Simulation summary

| compound | space group | case | theory | remark | magnetic moment [μ_B/atom] |
|---|---|---|---|---|---|
| Ir2YO6 | #162 | (11-20) surface, film thickness 5.2 Å | r2SCAN meta-GGA | not the ground state | 0.33 |
| GaFe5 | #65 | (1 0 0) surface, film thickness 7.8 Å | DFT (PBEsol) | - | 1.95 |
| BaMnAs2O8 | C2/m | (100) surface, 4.0 Å film | r2SCAN meta-GGA | not the ground state | 0.08 |
| DyTlSe2 | R-3m | - | r2SCAN meta-GGA | - | 1.22 |
| MnCuBaSe3 | #63 | (1 1 0) surface, film thickness 3.8 Å | optB88-vdW | - | 0.67 |
| Fe6BSiGe | #174 | - | DFT-LDA | - | 1.35 |
| NiCo3 | #221 | (1 1 1) surface, film thickness 6.0 Å | rev-vdW-DF2 | - | 1.42 |
| MnSrTeO6 | #149 | (11-20) surface, film thickness 7.6 Å | HSE12 | - | 0.33 |
| ZnIrMnTi | #216 | (1 1 0) surface, film thickness 8.5 Å | mBEEF | doubtful | 0.76 |
| VTi2HfSe8 | #10 | 2D sheet, N = 2 layers | r2SCAN meta-GGA | - | 0.10 |
| SnRhCoSc | #47 | - | AM05 | - | 0.18 |
| V2Nb4C3 | - | film with its surfaces parallel to the (10-10) planes, ~9 Å thick ({11-20} of the parent hexagonal lattice), outermost Nb replaced by W | HSE06 hybrid DFT | - | 0.20 |
| Cr2As | P4/nmm | (001) surface, 12.4 Å film | TASK | - | 1.63 |
| AgCuB2F10 | #75 | - | PBEsol+SOC | - | 0.07 |
| Ni2Pt7 | #162 | (11-20) surface, film thickness 7.1 Å | HSE06 hybrid DFT | - | 0.64 |
| CoKCl3 | - | film with its surfaces parallel to the (10-10) planes, around 12 Å in thickness, indices relative to the ordered structure's axes | HSE06 hybrid DFT | - | 0.60 |
| PdRhFe | #129 | - | DFT (PBEsol) | - | 1.02 |
| GaNi2AgF8 | #65 | - | r²SCAN+rVV10 | - | 0.33 |
| InCoIrSc | #216 | (1 1 0) surface, film thickness 4.4 Å | HSE06 hybrid DFT | - | 0.40 |
| Ni2CoRu3 | #8 | (0 1 0) surface, film thickness 7.8 Å | r2SCAN meta-GGA | - | 0.52 |
| CuSrO2 | - | film with its surfaces parallel to the (100) planes, ca. 9 Å thick, outermost copper exchanged for zinc | optB88-vdW | - | 0.00 |
| MnIr2Co | I-4m2 | (100) surface, 3.6 Å film | r2SCAN meta-GGA | - | 1.58 |
| Zr5RuCo4 | P4/mmm | (101) surface, 9.3 Å film | HSE06 hybrid DFT | - | 0.41 |
| Co3Fe2Ge | #164 | - | DFT (PBEsol) | - | 1.62 |
| GaNiFeMn | #216 | (1 1 0) surface, film thickness 4.0 Å | r2SCAN meta-GGA | - | 1.85 |
| NbVMo2F12 | I4/mmm | - | HSE06 hybrid DFT | not the ground state | 0.50 |
| Ru2NpSi2 | #139 | (1 0 0) surface, film thickness 8.2 Å | DFT (PBEsol) | - | 0.75 |
| Al4Fe3 | #139 | (1 0 0) surface, film thickness 7.4 Å | r2SCAN meta-GGA | - | 0.86 |
| ReRb2Br6 | #225 | (1 1 0) surface, film thickness 11.1 Å | HISS | not the ground state | 0.33 |
| AuNi | #129 | (1 1 0) surface, film thickness 8.0 Å | DFT (PBEsol) | - | 0.31 |
| LaIrSbO6 | P312 | (11-20) surface, 5.3 Å film | HSEsol | - | 0.11 |
| Co2Ir3Ru2 | #12 | - | vdW-DF-cx | - | 0.32 |